Computed values

Nitrogen at the oxygen position (N_O) in alpha-BeO (neutral, 1 unpaired electron) was studied in PBEsol, where its on-site force constant of N (softest direction) equals 14.5 eV/Å², its on-site force constant of N (intermediate direction) equals 20.8 eV/Å² and its on-site force constant of N (stiffest direction) equals 20.8 eV/Å². Within r2SCAN, nitrogen at the oxygen position (N_O) in rutile GeO₂ (space group #136) (neutral, 1 unpaired electron) is found to have an on-site force constant of N (softest direction) of 9.6 eV/Å², an on-site force constant of N (intermediate direction) of 22.8 eV/Å² and an on-site force constant of N (stiffest direction) of 33.6 eV/Å². Within r2SCAN, nitrogen at the antimony position (N_Sb) in aluminum antimonide (AlSb) (space group #216) (neutral) is found to have an on-site force constant of N (in any direction) of 9.6 eV/Å².